First-principles data

Q: What does DD-PBE0 on HSE06 geometries give for B on Si's site next to C on O's site in alpha-quartz SiO2 (P3221) (charge -1, spin 1, about C1 symmetry, nucleus: O with 1 B at 1.47 Å and 1 Si at 1.58 Å, 2.53 Å from the atom with the most spin)?
A: The isotropic ¹⁷O hyperfine coupling a is -3.21 MHz, the axial ¹⁷O hyperfine coupling b (A∥ = a + 2b) is -1.89 MHz, the quadrupole coupling eQVzz/h of ¹⁷O is -5.98 MHz and the net spin on the atom (in its Voronoi cell) is 0.023 electrons.